1. Ni3Cu2 [R-3m]: r²SCAN mean Bader charge (Ni) -0.02 e, mean Bader charge (Cu) 0.03 e
2. hexagonal YPt2In [#194]: r²SCAN mean Bader basin volume (Y) 14.6 Å³, mean Bader basin volume (Pt) 24.0 Å³, mean Bader basin volume (In) 18.1 Å³
3. monoclinic La3ScS6 [#11]: r2SCAN+rVV10 electron density of states mass 0.88 m_e, effective density of conduction states at 300 K 2.1e+19 per cm³, distance to the next conduction band 0.48 eV, hole mass 0.84 m_e, hole density of states mass 1.1 m_e, effective density of valence states at 300 K 2.7e+19 per cm³
4. tetragonal Ra4NpN5 [#79]: r²SCAN formation energy -0.75 eV/atom
5. monoclinic Ra2Cu(OH)6 [#14]: r2SCAN+U site moments (Cu) 0.70 μB
6. monoclinic Cs2In2Bi2O [#12]: r2SCAN+rVV10 energy above hull 21 meV/atom, cohesive energy 2.92 eV/atom, density 6.44 g/cm³, formation energy with spin-orbit coupling -0.809 eV/atom
7. orthorhombic YMg5Rh2 [#71]: r²SCAN volume 20.4 Å³/atom
8. hexagonal Eu3Rh4Al12 [#194]: r²SCAN shear modulus 77.6 GPa, Young's modulus 189 GPa, Poisson ratio 0.22, density 6.07 g/cm³, hydrostatic bulk modulus 113 GPa, universal anisotropy index 0.03
9. Ba2ScBi2 [Ibam]: HSE computed band gap 0.00 eV
10. orthorhombic YMg5Ag [#63]: r²SCAN formation energy -0.14 eV/atom
11. ScCuSn [P63mc]: r²SCAN interband ε2 (0.5 eV) 1.9, interband ε2 (0.75 eV) 10, interband ε2 (1 eV) 21, interband ε2 (1.25 eV) 16, interband ε2 (1.5 eV) 15, interband ε2 (2 eV) 31
12. triclinic C12H22N4O10 [#2]: r2SCAN+rVV10 shifted to the HSE06 gap refractive index at 589 nm (at 19° from b) 1.54, refractive index at 589 nm (nearly perpendicular to the bc plane) 1.63, refractive index at 589 nm (at 20° from c) 1.70
13. tetragonal CaIrP [#109]: r²SCAN mean Bader charge (Ca) 1.43 e, mean Bader charge (Ir) -0.93 e, mean Bader charge (P) -0.50 e
14. monoclinic FeU2S5 [#15]: r²SCAN sizes of spin moments (with spin-orbit coupling, Fe) 3.40 μB, sizes of spin moments (with spin-orbit coupling, U) 1.82 μB
15. rhombohedral YSc4Al2 [#166]: r²SCAN states at the Fermi level per eV per atom of its element (Y 4d) 0.79, states at the Fermi level per eV per atom of its element (Sc 3d) 1.00, states at the Fermi level per eV per atom of its element (Al 3p) 0.25
16. orthorhombic Ba2OS [#62]: r2SCAN+rVV10 formation energy -2.51 eV/atom